First-principles data

At the ωB97X-D3(BJ) level, the reaction of SiBr4 with (CH3)2NNH2 to form SiBr3NHN(CH3)2 and HBr in the gas phase shows an activation entropy at 298 K and 1 bar (from separated reactants, singlet path) of -176.5 J/(mol K) and a zero-point contribution to the activation enthalpy (from separated reactants, singlet path) of 3.9 kJ/mol.

At the ωB97X-D3(BJ) level, the post-reaction complex for the gas-phase ligand metathesis WBr5 + Al(CH3)3 → W(CH3)Br4 + Al(CH3)2Br (doublet) shows an entropy at 298 K and 1 bar relative to the separated reactants of -192.9 J/(mol K), a Br-Al distance (additional bond between the two reactants) of 2.47 Å, a Br-Al Mayer bond order (additional bond between the two reactants) of 0.56, a total Hirshfeld charge on the first reactant's atoms of 0.06 e and a net spin population on the first reactant's atoms of 1.00.

At the r²SCAN on HSE06 geometries level, F$_{\mathrm{O}}$-Nb$_{\mathrm{Zr}}$ in m-ZrO$_2$ (charge 0, spin 1, on the O site with 3 Zr at a mean 2.09 Å, about C1 symmetry, nucleus: O with 3 Zr at 2.14 to 2.24 Å and 1 Nb at 2.18 Å, 2.18 Å from the atom with the most spin) (remark: in a test radical the isotropic part was over 25% off the all-electron value) shows an isotropic ¹⁷O hyperfine coupling a of -0.81 MHz and an axial ¹⁷O hyperfine coupling b (A∥ = a + 2b) of 1.31 MHz.

According to ωB97M-V/C-PCM//B3LYP-D4 with no outer waters, the aqueous equilibrium [Ti(H2O)6]³⁺ + C2H3O2⁻ ⇌ [Ti(C2H3O2)(H2O)5]²⁺ + H2O (ligand, in any protonation state: acetate) (remark: the same calculation in ωB97M-V/SMD missed its lab check) has a log10 of the binding constant at 25 °C of 24.0.

At the ωB97M-V/SMD//B3LYP-D4 level, the second intermediate in the aqueous cleavage of the Si-Si bond of SiF3-Si(SiH3)(GeH3)2 (a cluster model of SiGe) by F⁻ (3 further explicit waters, etchant at 1 mol/L, associative path; at this point: adduct) shows a Si-Si Wiberg bond order (bond to the leaving group) of 0.74, an intrinsic atomic orbital charge on the central Si of 1.75 e, an intrinsic atomic orbital charge on the leaving Si of -0.20 e and a Si-O Wiberg bond order (new bond) of 0.34.

At the PBEsol ΔSCF on r²SCAN+rVV10 geometries level, a surface Mo atom (bonded to 10 Mo, and to Cl of the adsorbate; level with the adsorbate-free surface's top heavy atom; one of 10 alike) beside reacted WCl6 (split into Cl2W (on Mo) and 4 × Cl (on Mo)) on bare Mo(110) (coverage 0.89 per nm²) (remark: its lab check passed, but had no case like this; other products may be lower) shows a core-level Mo 3d5/2 binding energy (from the Fermi level, calibrated to one measured line) of 227.74 eV and a core-level Mo 3d5/2 binding-energy shift (relative to the substrate's own line) of -0.16 eV.

According to r²SCAN+rVV10, the Sn_4 cluster on a 1T-PtSe$_2$ monolayer (lowest form found, unreacted with the surface) (remark: this method missed its lab check) has a binding energy per atom against isolated adatoms (positive if bound) of 1.00 eV, an energy to detach one atom as an isolated adatom of 1.39 eV, a binding energy per atom against free atoms (positive if bound) of 2.63 eV and an energy to split into adsorbed clusters of 2 and 2 atoms of 1.87 eV.

At the hybrid DFT (HSE06) level, Be$_{\mathrm{C}}$-O$_{\mathrm{C}}$ in diamond (C) (in its lowest form at each charge) shows a transition level above valence band (-1/-2) of 4.60 eV, a pressure coefficient of the transition level's height above the valence band (-1/-2) of 4 meV/GPa and a pressure coefficient of the transition level's depth below the conduction band (-1/-2) of 1 meV/GPa.